CuNaS3Ti in Pnma / HSE06 hybrid DFT / theoretical Eg: 0.96 eV
Hf13Ti26C26N in P3, no spin / r2SCAN meta-GGA / V/N: 12.9 Å3/atom
I2MgO6 in P2_1 / HSE06 hybrid DFT / formation energy: -0.84 eV per atom
B2MoNb2 in P4/mbm, (2 2 1) surface plane / r2SCAN meta-GGA / surface energy per unit area: 3.44 J m⁻²
Ac5Se4Si in I4/m / r2SCAN+rVV10 / formation energy: -1.95 eV per atom
Nb2O12Y5 in P-1 / r2SCAN meta-GGA / magnetic moment per atom: 0.00 Bohr magnetons per atom
Nd2O2Se in P-3m1, (01-11) surface plane / band alignment (HSE06, as a correction to r2SCAN+rVV10) (remark: 4f levels left out) / lower of the HSE06 electron and hole injection barriers from CdTe: -0.37 eV / hybrid-functional (HSE06) hole barrier ΔEv from CdTe for the most stable surface: -0.37 eV / HSE06 CBO vs. CdTe at the lowest-energy facet: 1.93 eV
P16PdSb16Sn16Zn15 in P1 / r2SCAN+rVV10 / V/N: 26.3 Å3/atom
NiO6TiW in P4_2nm / r2SCAN+U / calculated density: 6.67 g/cm^3 / energy above the convex hull of competing phases: 33 meV/atom
Hf2N3Y in C2/m, (1 3 1) surface plane / r2SCAN meta-GGA / surface energy per unit area: 1.52 J m⁻²
CaO6V2 in C2/m / r2SCAN+U / formation energy: -2.69 eV per atom [experiment: formation enthalpy -2329.3 kJ/mol, or -2.6824 eV/atom (single crystal, 298 K)]
Mg2O4Si in R-3, nonmagnetic calculation / r2SCAN meta-GGA / formation energy: -3.04 eV per atom [experiment: Mg2O4Si (olivine, Pnma): formation enthalpy -2170.4 kJ/mol (298.15 K)]